Computed values

| compound | symmetry | method | result |
|---|---|---|---|
| FeOCl | Pmmn, no. 59 | r²SCAN+U+rVV10 | elastic constant (C44) 13.3 GPa; elastic constant (C55) 15.6 GPa; elastic constant (C66) 58.1 GPa |
| RbBa4F10 | I4/mmm, no. 139 | r2SCAN meta-GGA | largest spin moment within a sphere 0.25 μB |
| YCuGa6 | P4/mmm, no. 123 | r2SCAN meta-GGA | states at the Fermi level per eV per atom of its element (Y 4d) 0.23; states at the Fermi level per eV per atom of its element (Cu 3d) 0.026; states at the Fermi level per eV per atom of its element (Ga 4s) 0.049; states at the Fermi level per eV per atom of its element (Ga 4p) 0.12 |
| CaPd2Al3 | P6/mmm, no. 191 | r2SCAN meta-GGA | volume 17.9 Å³ per atom |